DFT results

1. Hf2VN3 (P-3m1), tantalum substitutional on vanadium, 1-in-4 replacement: DFT (PBEsol) (remark: doubtful) energy of substitution -0.17 eV
2. KRhTe2 (R3m), manganese substitutional on rhodium, 1-in-7 replacement: PET-OMat-S (machine-learned potential) energy of substitution 0.62 eV
3. SnPt3S2Se6 (Pm), sheet, 1 layer: HSE06+D3 (remark: doubtful) ionization energy 6.14 eV
4. VCoSi (P63mc), (11-20) surface, 7.7 Å film: DFT (PBEsol) electron work function 4.88 eV
5. NaLa2C3O9F (P-6m2): PBEsol+D3(BJ) calculated largest eigenvalue gap in the neighborhood of the Fermi level 3.581 eV, calculated HOMO-LUMO gap 3.581 eV
6. Ag2ZnCoTeO6 (C2): r2SCAN meta-GGA average nearest-neighbor distance around Zn (CN = 6) 2.113 Å, average nearest-neighbor distance around Co (CN = 6) 2.106 Å
7. HgGa4P4Se (Cm), tin substitutional on phosphorus (site 1 of 4), 1-in-12 replacement: SG4 energy of substitution 1.53 eV
8. Ta2Co (I4/mcm), cadmium substitutional on cobalt, 1-in-8 replacement: DFT (PBEsol) DOS near EF (about ±0.4 eV) 0.931 states/eV per atom
9. Ca5Mg (P-6m2): DFT (PBEsol) DOS near EF (about ±0.2 eV) 1.218 states/eV per atom
10. RuCoNiAl (100) (I-4m2), film thickness 3.6 Å: DFT (PBEsol) γ_surf 2.42 J/m^2
11. B4Te3SeS4 (P1): HSE06+D3 mass density 3.224 g/cc, average nearest-neighbor distance 1.903 Å, length of lattice vector a 6.234 Å, cell parameter along the b axis 7.146 Å, c-axis length 8.719 Å, average Se nearest-neighbor distance 1.922 Å
12. MgZrO3 (11-20) (R-3), film thickness 8.0 Å: r2SCAN meta-GGA ionization energy 6.56 eV